DFT results

crystal, symmetry, system, method, remark, result
monoclinic LiYI4, P2/m, "2D sheet, 1L", rev-vdW-DF2, -, cleavage energy E_cl 0.18 J/m2
MgPt2Al, P4/mmm, "(110) surface, 4.1 Å film", DFT (PBEsol), -, WF 4.47 eV
tetragonal Zr5Te4(001), I4/m, 7.6 Å thin film, SevenNet-l3i5 (machine-learned potential), -, γ_surf 0.90 J/m2
cubic LaCe3Ni4Bi4, P-43m, -, PBEsol+SOC, -, DOS near E_F (about ±0.4 eV) 1.876 states/eV per atom; largest single-site spin moment (m_max) 0.670 Bohr magnetons; maximum absolute local orbital moment 0.641 Bohr magnetons; mixing enthalpy with respect to F-43m LaNiBi and F-43m CeNiBi 4.621 meV per atom
orthorhombic CsKCdSn, Amm2, "neutral vacancy on the cesium sublattice, supercell size: 32 atoms", r2SCAN meta-GGA, -, average nearest-neighbor outward relaxation at the defect site -0.164 Å; maximum displacement of a host atom from its unrelaxed position 1.061 Å
HoAu2In, Fm-3m, "(110) surface, 9.8 Å film", DFT (PBEsol), -, γ_surf 0.96 J/m2
orthorhombic Zr2Ir3PtSi4, C222, "hafnium-on-zirconium substitution, 1/6 substitution", r²SCAN-L, doubtful: it includes the strain energy of another functional's geometry, substitution energy 0.45 eV
tetragonal ZrIr2, I4_1/amd, "tantalum-on-zirconium substitution, 1/8 substitution", vdW-DF3-opt2, -, DOS near E_F (about ±0.4 eV) 0.567 states/eV per atom